First-principles data

We ran LDA (VWN) on Co6NiRh [Pmm2] and found that its calculated band gap is 0.00 eV.
We ran HSE06 hybrid DFT on Ga3AsTe3 [R3m] (at 6 GPa) and found that its calculated band gap is 0.00 eV.
When Ba4Hf3O12Sn [P4/mmm] is calculated with HSE06 hybrid DFT, the calculated band gap is 4.38 eV.
When Ta7V [Pmmm] (+1.6% biaxial strain in the (100) plane) is calculated with r2SCAN meta-GGA, the calculated band gap is 0.00 eV.
We ran r2SCAN meta-GGA on AlAu2Cu2Ga3Ta16 [I422] (at 3 GPa) and found that its calculated band gap is 0.00 eV.
When magnesium gallium oxide [Cmce] is calculated with HSE06 hybrid DFT, the calculated band gap is 3.77 eV.
We ran M06-2X on Al7As6GaP2 [Pm] and found that its calculated band gap is 4.17 eV.
We ran HSE06 hybrid DFT on BiNa2Te4Y [P2/m] and found that its calculated band gap is 1.92 eV.
We ran rev-vdW-DF2 on O2PbS2SrZn2 [P3m1] (+2.4% uniaxial strain along [11-20], other dimensions held) and found that its calculated band gap is 2.13 eV.
When Fe2Ge8NiPt [Immm] is calculated with PBEsol+DMFT, the calculated band gap is 0.00 eV.
We ran HSE06+D3 on C4O2Se4 [P2_1/c] (+1.5% biaxial strain in the (010) plane, other dimensions held) and found that its calculated band gap is 3.54 eV.
We ran HSE06 hybrid DFT on In2La [Cmmm] (on the lattice of CeIn2) and found that its calculated band gap is 0.00 eV.
When F6SrZn2 [C2/m] is calculated with PBEsol+D3(BJ), the calculated band gap is 4.36 eV.
We ran MS1 on AlSc2Se [R3m] (on the lattice of Sc2InSe) and found that its calculated band gap is 0.00 eV.
We ran revM06 on POF [P21] (+1.2% uniaxial strain along [001]) and found that its calculated band gap is 7.18 eV.
When Ag3Ca2O6Ru [C2/m] is calculated with HSE06 hybrid DFT, the calculated band gap is 1.52 eV.
When InB3N4 [Cm] is calculated with DFT (PBEsol), the calculated band gap is 0.25 eV.
When NiO6Y2Zn [R-3] is calculated with DFT (PBEsol), the calculated band gap is 1.27 eV.
We ran HSE03 on Ag2LaSi2 [I4/mmm] and found that its calculated band gap is 0.00 eV.
When cubic PbVO3 [Pm-3m] (on the lattice of BaVO3) is calculated with DFT (PBEsol), the calculated band gap is 0.00 eV.
We ran evGW0@r²SCAN on scandium digermanate [C2/m] (at 9 GPa) and found that its calculated band gap is 7.37 eV.
When AlFe3Pt12 [P4/mmm] is calculated with DFT (PBEsol) (remark: not the ground state), the calculated band gap is 0.00 eV.
When Si (Fd-3m) is measured, the band gap is 1.12 eV (298 K, undoped). When elemental silicon is calculated with r2SCAN meta-GGA, the calculated band gap is 0.78 eV.
When Sn3Se2Te4 [P-6m2] (on the lattice of Mo3Se2Te4) is calculated with HSE06 hybrid DFT, the calculated band gap is 0.00 eV.